First-principles data

Formula; Space group; System; Functional; Remark; Result
UPS; No. 129; (001) facet, S-terminated, with U beneath; r2SCAN; -; local moment on the uranium atoms nearest the surface 2.26 Bohr magnetons
Mo2MnB2; P4/mbm; (201) surface, ending in B over Mo; r2SCAN; -; local moment on the manganese atoms nearest the surface 3.19 Bohr magnetons
CoPd8; No. 139; (100) facet, terminated by a half layer of CoPd2, with 3 Pd beneath; r2SCAN; -; "local moment on the cobalt atoms nearest the surface 2.41 Bohr magnetons; local moment on the palladium atoms nearest the surface 0.31 Bohr magnetons"
SrCo(CO3)2; No. 2; (011) facet, O-terminated, with O and C beneath; r²SCAN+U; -; local moment on the cobalt atoms nearest the surface 2.60 Bohr magnetons
D022 Mn3Ge; -; (101) facet, terminated by a half layer of Mn, with Mn and Ge beneath; r2SCAN; -; local moment on the manganese atoms nearest the surface 4.11 Bohr magnetons
Sr3Cu2Fe2O5S2; No. 139; (001) facet, terminated by a half layer of Cu, with S beneath; r2SCAN; -; local moment on the iron atoms nearest the surface 3.58 Bohr magnetons
Mg3VO4; No. 13; (121) facet, Mg3VO4-terminated, with Mg3VO4 beneath; r²SCAN+U; -; local moment on the vanadium atoms nearest the surface 2.21 Bohr magnetons
A-phase VO2; No. 130; (110) facet, terminated by 2 O, with VO beneath; r²SCAN+U; -; local moment on the vanadium atoms nearest the surface 0.71 Bohr magnetons
K2TiF5; No. 62; (001) facet, K-terminated, with 2 F, K and 2 F beneath; r²SCAN+U; -; local moment on the titanium atoms nearest the surface 0.71 Bohr magnetons
TbNi4Au; F-43m; (110) surface, ending in half a plane of Ni over TbNi2Au; r2SCAN; 4f moments left out; local moment on the nickel atoms nearest the surface 0.63 Bohr magnetons
Sc2In; P63/mmc; (11-20) surface, ending in Sc2In over Sc2In; r2SCAN; -; local moment on the scandium atoms nearest the surface 0.36 Bohr magnetons
FeVO4·H2O; No. 2; (1-10) facet, terminated by H (out of H2O), with OH (out of H2O) and O beneath; r²SCAN+U; -; local moment on the iron atoms nearest the surface 3.87 Bohr magnetons
L12 Ni3Pd; Pm-3m; (110) surface, ending in half a plane of Ni over NiPd; r2SCAN; -; "local moment on the nickel atoms nearest the surface 0.96 Bohr magnetons; local moment on the palladium atoms nearest the surface 0.28 Bohr magnetons"
ZrFe4Si2; No. 58; (010) facet, terminated by a half layer of Zr, with Fe beneath; r2SCAN; -; local moment on the iron atoms nearest the surface 2.76 Bohr magnetons
KMnF4·H2O; No. 15; (10-1) facet, H-terminated, with HO beneath; r²SCAN+U; -; local moment on the manganese atoms nearest the surface 3.23 Bohr magnetons
hcp Dy; No. 194; (10-10) facet, Dy-terminated, with Dy beneath; r2SCAN; 4f moments left out; local moment on the dysprosium atoms nearest the surface 0.22 Bohr magnetons
Rb2WBr6; No. 12; (20-1) facet, RbBr3-terminated, with W beneath; r²SCAN+U+rVV10; -; local moment on the tungsten atoms nearest the surface 1.39 Bohr magnetons
LiYbCu2P2; No. 164; (01-11) facet, terminated by a half layer of Li, with Cu beneath; r2SCAN; -; local moment on the ytterbium atoms nearest the surface 0.36 Bohr magnetons
Y3Co2; No. 58; (010) facet, Co-terminated, with Y beneath; r2SCAN; -; local moment on the cobalt atoms nearest the surface 1.65 Bohr magnetons
Ca2FeGaO5; No. 62; (100) facet, terminated by 2 O, with O beneath; r²SCAN+U; -; local moment on the iron atoms nearest the surface 3.66 Bohr magnetons
Ni3Pd7; C2/m; (11-2) surface, ending in Ni3Pd7 over Ni3Pd7; r2SCAN; -; "local moment on the palladium atoms nearest the surface 0.28 Bohr magnetons; local moment on the nickel atoms nearest the surface 1.23 Bohr magnetons"
B20 MnSi; -; (110) facet, Si-terminated, with MnSi beneath; r2SCAN; -; local moment on the manganese atoms nearest the surface 2.73 Bohr magnetons
C2H7GdO8S; No. 2; (01-1) facet, O-terminated, with H beneath; r²SCAN+rVV10; -; local moment on the gadolinium atoms nearest the surface 6.85 Bohr magnetons
Eu2GeB2O8; Pbcn; (110) surface, ending in O (out of GeO2) over GeO (out of GeO2) and BO; r2SCAN; -; local moment on the europium atoms nearest the surface 6.01 Bohr magnetons
epsilon-Fe2O3; -; (010) facet, O-terminated, with a half layer of O and Fe beneath; r²SCAN+U; -; local moment on the iron atoms nearest the surface 3.64 Bohr magnetons
C8H16Mn3N6O16; P-1; (110) surface, ending in half a plane of H over half a plane of H and OH; r²SCAN+U+rVV10; -; local moment on the manganese atoms nearest the surface 4.24 Bohr magnetons
HfFeSi; No. 62; (101) facet, HfSi-terminated, with Hf beneath; r2SCAN; -; local moment on the iron atoms nearest the surface 2.61 Bohr magnetons
tetragonal MnCuAs; -; (100) facet, MnCuAs-terminated, with MnCuAs beneath; r2SCAN; -; local moment on the manganese atoms nearest the surface 4.09 Bohr magnetons
orthorhombic FeGaO3; -; (100) facet, terminated by O (out of 3 O), with 2 O (out of 3 O) and Fe2Ga2O3 beneath; r²SCAN+U; -; local moment on the iron atoms nearest the surface 3.20 Bohr magnetons
SrV3O7; Pmmn; (101) surface, ending in O (out of VO) over 2 O, Sr, V (out of VO) and 2 O; r²SCAN+U; -; local moment on the vanadium atoms nearest the surface 0.70 Bohr magnetons
SrAg2NiF6; No. 14; (10-1) facet, F-terminated, with F, F and Ag beneath; r²SCAN+U; -; local moment on the nickel atoms nearest the surface 1.72 Bohr magnetons
Ba3Fe2Ge4O14; No. 5; (100) facet, terminated by a half layer of BaFe2, with 2 O beneath; r²SCAN+U; -; local moment on the iron atoms nearest the surface 3.45 Bohr magnetons